crystal	symmetry	case	functional	remark	result	experimental value
MgSn(BO3)2	#148	-	G0W0 from r2SCAN (with r2SCAN's spin-orbit coupling added)	-	computed lowest direct G₀W₀ quasiparticle gap including SOC 7.10 eV; computed difference between the direct and fundamental band gaps (G0W0+SOC) 0.07 eV	-
CdSb4Se7	#164	-	the study of doping limits (r2SCAN+rVV10, against HSE06's band edges)	-	E_CBM − E_pin for n-type doping 0.15 eV; p-type dopability limit above the valence band edge 0.02 eV	-
NaHf4N5	#87	-	r2SCAN	-	ΔEf -1.74 eV per atom	-
CaYO2(O2)	#8	(010)-oriented surface	band alignment (HSE06, as a correction to r2SCAN)	a learned potential puts a cut that couldn't be used 0.30 J/m² lower	HSE06 conduction band offset relative to InP 0.28 eV; hole barrier height Φh from InP (HSE06) 0.50 eV; HSE06 limiting barrier height from InP at the most stable surface 0.28 eV	-
(116)-oriented VIr2 surface	#141	-	r2SCAN	-	vacuum work function 5.19 eV	-
ZrGeO3	#148	-	r2SCAN+rVV10	-	G-modulus 25 GPa; modulus of elasticity 63 GPa	-
(001)-oriented AgZn2InS4 surface	#121	-	LDA	-	surface formation energy 0.74 J/m^2	-
Li3NiGa	R3m	-	r2SCAN	-	mean atomic volume 13.6 A^3/atom	-
CaCo2Si2	#139	-	r2SCAN	-	magnetization M 0.00 μB/atom	-
double perovskite Ba2NiWO6	-	-	r2SCAN+U	-	mass per unit volume 7.70 g cm⁻³; decomposition energy (negative if stable) -31 meV per atom	-
Mg2Ir5SiB2	#127	-	r2SCAN	-	mass per unit volume 13.95 g cm⁻³; decomposition energy (negative if stable) -87 meV per atom; crystal binding energy relative to isolated atoms 6.26 eV per atom; DOS at the Fermi level 0.12 per eV per atom	-
CeSn3O8	Immm	-	the study of doping limits (r2SCAN, against HSE06's band edges)	-	E_CBM − E_pin for n-type doping -1.36 eV	-
Ru15CuB24	#156	-	r2SCAN	-	G-modulus 175 GPa; modulus of elasticity 440 GPa	-
(110)-oriented Tl2CdGeTe4 surface	#121	-	the study of adsorption in HSE06+D4 (starting from r2SCAN+rVV10's structures)	-	energy of adsorption of CO from the D4-corrected HSE06 hybrid functional -0.25 eV	-
ordered CdTe0.8Se0.2	#44	-	r2SCAN+rVV10	-	mean atomic volume 33.3 A^3/atom	-
pre-perovskite PbTiO3	#87	V_{O} (q = 0) defect	r2SCAN	-	change in total cell magnetization due to one vacancy 0.00 μ_B	-
(112)-oriented CaZn2Al2 surface	#139	-	r2SCAN	-	adsorption energy of intact NH3 (r²SCAN) -0.81 eV	-
Cu3AsSe4	#215	-	r2SCAN	-	computed band gap 0.00 eV	Cu3AsSe4 (I-42m): band gap 0.88 eV (298 K)
ordered Sc0.5In0.5N	#33	-	HSE06	-	magnetization M 0.00 μB/atom	-
Ca4AlTi3Si4O19F	#2	-	r2SCAN	-	mass per unit volume 3.51 g cm⁻³; decomposition energy (negative if stable) 3 meV per atom; crystal binding energy relative to isolated atoms 6.46 eV per atom	-
VNi47Ge16	#139	-	PBEsol	-	ΔEf -0.34 eV per atom	-
ScSbO4	#60	-	r2SCAN+rVV10	-	mean atomic volume 11.9 A^3/atom	-
SrO2	I4/mmm	(001) surface	r2SCAN	-	ionisation energy 5.07 eV	-
(221)-oriented B2 YRh surface	#221	-	LDA	-	vacuum work function 3.41 eV	-
rankinite (Ca3Si2O7)	-	Al_{Si} defect	the study of a defect in DD-RSH-CAM (with r2SCAN's lattice and size correction)	-	depth of the defect donor level below the conduction band edge (DD-RSH-CAM functional) 5.75 eV; DD-RSH-CAM acceptor transition level of the defect relative to the valence band maximum 3.11 eV; depth of the deepest CTL from the closest band edge (DD-RSH-CAM functional) 3.11 eV	-
PbCu16B14PoSe32	#82	-	r2SCAN	-	mean atomic volume 18.2 A^3/atom	-
ordered Mg0.75Zn0.25Se	#215	V_{Zn} (q = 0) defect	r2SCAN with the RPA's correction	-	RPA-corrected zinc vacancy formation energy 4.80 eV	-
BaCu3S3	#63	-	HSE06	-	mass per unit volume 5.09 g cm⁻³; decomposition energy (negative if stable) 59 meV per atom	-
(100)-oriented CaSmGa surface	#62	-	r2SCAN	-	surface formation energy 0.95 J/m^2	-
BaPtAl6	#44	-	r2SCAN	-	B0 74 GPa	-
Cs2MgCl4	I4/mmm	-	r2SCAN	-	B0 21 GPa	-
LiMg7	#187	-	r2SCAN	-	mass per unit volume 1.66 g cm⁻³; decomposition energy (negative if stable) 3 meV per atom; crystal binding energy relative to isolated atoms 1.71 eV per atom; DOS at the Fermi level 0.36 per eV per atom	-